DFT results

Task: estimate the r²SCAN result for CrFe2GaC [P4/mmm].
Answer: Cr 3d orbital occupancy per atom 5.2, chromium 3d band centre (filled states only, Fermi level at zero) -2.30 eV, Fe 3d orbital occupancy per atom 6.6, iron 3d band centre (filled states only, Fermi level at zero) -2.90 eV, Ga 4s orbital occupancy per atom 1.2 and gallium 4s band centre (filled states only, Fermi level at zero) -7.58 eV

Q: What does r²SCAN give for Sc3Pd12In [P4/mmm]?
A: The In 5p orbital occupancy per atom is 1.9 and the indium 5p band centre (filled states only, Fermi level at zero) is -3.69 eV.

Task: estimate the r²SCAN result for BaAu2Sn2 [I4/mmm].
Answer: Ba 5p orbital occupancy per atom 6.0, barium 5p band centre (filled states only, Fermi level at zero) -13.75 eV, Au 5d orbital occupancy per atom 9.7, gold 5d band centre (filled states only, Fermi level at zero) -4.71 eV, Sn 5s orbital occupancy per atom 1.6 and tin 5s band centre (filled states only, Fermi level at zero) -7.38 eV

Task: estimate the r2SCAN+rVV10 result for Tl2SbCl5 [C2].
Answer: Cl 3p orbital occupancy per atom 5.4 and occupied Cl 3p band center relative to the valence band maximum -2.26 eV

Q: What does r²SCAN give for tetragonal perovskite SrTaO2N?
A: The Ta 5d orbital occupancy per atom is 2.5, the occupied Ta 5d band center relative to the valence band maximum is -4.54 eV, the O 2p orbital occupancy per atom is 5.0, the occupied O 2p band center relative to the valence band maximum is -4.39 eV, the N 2p orbital occupancy per atom is 4.4 and the occupied N 2p band center relative to the valence band maximum is -1.82 eV.

Q: What does r2SCAN+rVV10 give for C10H13Cl3CoN4 [Cc]?
A: The H 1s orbital occupancy per atom is 0.6, the occupied H 1s band center relative to the valence band maximum is -6.89 eV, the Cl 3p orbital occupancy per atom is 5.6 and the occupied Cl 3p band center relative to the valence band maximum is -2.57 eV.

Q: What does r²SCAN give for Zr3CoSi3 [C2/m]?
A: The Zr 4d orbital occupancy per atom is 3.2, the zirconium 4d band centre (filled states only, Fermi level at zero) is -2.29 eV, the Co 3d orbital occupancy per atom is 7.9, the cobalt 3d band centre (filled states only, Fermi level at zero) is -2.23 eV, the Si 3p orbital occupancy per atom is 3.0 and the silicon 3p band centre (filled states only, Fermi level at zero) is -3.57 eV.

Q: What does r2SCAN+rVV10 give for EuGa2Se4 [Cccm]?
A: The Se 4p orbital occupancy per atom is 4.5 and the occupied Se 4p band center relative to the valence band maximum is -3.93 eV.